Calculated properties

We ran vdW-DF-cx on Ba2ReH7 (Cm) (remark: without LO-TO splitting) and found that its highest optical phonon frequency at Γ is 2002 1/cm.
When AuGa (P63/mmc) (on the lattice of AuSn) is calculated with HSE06 (remark: without LO-TO splitting), the highest optical phonon frequency at Γ is 139 1/cm.
When rhombohedral P1 Ta1 (R3m, No. 160) is calculated with HSE06, the cell volume per atom is 15.8 Å3/atom.
We ran LDA on ScHfIr2 (P4/mmm) and found that its density of states within about 0.2 eV of the Fermi energy is 0.424 states/eV per atom and its average Fermi velocity is 5.466 10⁵ m/s.
When trigonal ordered TlGaS1.5Te0.5 (P3m1, No. 156) (at 1 GPa) is calculated with HISS, the theoretical minimum direct energy gap is 0.921 eV.
When tetragonal Au2 Ba1 In1 Sn1 (I-4m2, No. 119) is calculated with PBEsol (remark: without LO-TO splitting), the highest optical phonon frequency at Γ is 142 1/cm.
We ran LDA on Nb3V2Cr (P2/m) and found that its density of states within about 0.4 eV of the Fermi energy is 1.389 states/eV per atom.
When trigonal C2 Hf3 O1 (P-3m1, No. 164) is calculated with HSE06, the cell volume per atom is 12.4 Å3/atom.